DFT results

DFT-HSE06 gives cubic BiCsKrF6 (F-43m) a calculated direct band gap of 4.91 eV.
DFT-HSE06 gives hexagonal VTlCl3 (P6_3/mmc) a calculated direct band gap of 3.55 eV.
DFT-r2SCAN predicts that monoclinic BeLiN (P2_1/c) has a calculated direct band gap of 2.60 eV.
r²SCAN+U gives tetragonal Fe3Na5O8 (P4_32_12) a calculated direct band gap of 0.74 eV.